{"compound": "GaCaBaF7", "space_group": "P2/c", "method": "r2SCAN", "electric field gradient Vzz at Ba [×10²¹ V/m²]": 7.67, "asymmetry parameter of the electric field gradient at Ba": 0.47, "Ba quadrupolar coupling constant CQ (absolute value) [MHz]": 43.8, "frequency of the uppermost Ba NQR line [MHz]": 22.7, "electric field gradient Vzz at Ga [×10²¹ V/m²]": -1.27, "asymmetry parameter of the electric field gradient at Ga": 0.79}
{"compound": "Ca3Mg4Sn4", "space_group": "Immm", "method": "r2SCAN", "electric field gradient Vzz at Mg [×10²¹ V/m²]": -0.49, "asymmetry parameter of the electric field gradient at Mg": 0.37, "Mg quadrupolar coupling constant CQ (absolute value) [MHz]": 2.34, "frequency of the uppermost Mg NQR line [MHz]": 0.685}
{"compound": "Y2RuZn16", "space_group": "R3m", "method": "r2SCAN", "electric field gradient Vzz at Ru [×10²¹ V/m²]": 1.40, "asymmetry parameter of the electric field gradient at Ru": 0.00, "Ru quadrupolar coupling constant CQ (absolute value) [MHz]": 15.6, "frequency of the uppermost Ru NQR line [MHz]": 4.67}
{"compound": "Zn5PdSc2", "space_group": "Cmcm", "method": "r2SCAN", "electric field gradient Vzz at Pd [×10²¹ V/m²]": 12.5, "asymmetry parameter of the electric field gradient at Pd": 0.57, "Pd quadrupolar coupling constant CQ (absolute value) [MHz]": 199, "frequency of the uppermost Pd NQR line [MHz]": 56.6}
{"compound": "Al5ZnTi6", "space_group": "Cmmm", "method": "r2SCAN", "electric field gradient Vzz at Zn [×10²¹ V/m²]": -5.43, "asymmetry parameter of the electric field gradient at Zn": 0.02, "Zn quadrupolar coupling constant CQ (absolute value) [MHz]": 16.0, "frequency of the uppermost Zn NQR line [MHz]": 4.80}
{"compound": "TaLiSiO5", "space_group": "C2/c", "method": "r2SCAN", "electric field gradient Vzz at Li [×10²¹ V/m²]": -0.176, "asymmetry parameter of the electric field gradient at Li": 0.74, "Li quadrupolar coupling constant CQ (absolute value) [MHz]": 0.170, "frequency of the uppermost Li NQR line [MHz]": 0.093, "electric field gradient Vzz at Ta [×10²¹ V/m²]": -12.2, "asymmetry parameter of the electric field gradient at Ta": 0.64}
{"compound": "Mg4Sc5", "space_group": "I4/mmm", "method": "r2SCAN", "electric field gradient Vzz at Mg [×10²¹ V/m²]": 0.33, "asymmetry parameter of the electric field gradient at Mg": 0.90, "Mg quadrupolar coupling constant CQ (absolute value) [MHz]": 1.61, "frequency of the uppermost Mg NQR line [MHz]": 0.433}
{"compound": "ScHfBi", "space_group": "I4/mmm", "method": "r2SCAN", "electric field gradient Vzz at Sc [×10²¹ V/m²]": -3.02, "asymmetry parameter of the electric field gradient at Sc": 0.00, "Sc quadrupolar coupling constant CQ (absolute value) [MHz]": 16.1, "frequency of the uppermost Sc NQR line [MHz]": 3.44, "electric field gradient Vzz at Hf [×10²¹ V/m²]": -14.1, "asymmetry parameter of the electric field gradient at Hf": 0.28}